AM05 predicts that a (111) slab of face-centered cubic Ni (6.0 Å thick film) has an electronic DOS in a window of about ±0.2 eV centered on the Fermi energy of 1.918 states/eV per atom, an electron spin polarization in an energy window around EF of -82.89 % and a largest atomic spin magnetic moment of 0.686 Bohr magnetons.
GGA-PBEsol predicts that a (11-20) slab of WC-type NNb (5.9 Å thick film) has an electronic DOS in a window of about ±0.2 eV centered on the Fermi energy of 0.609 states/eV per atom.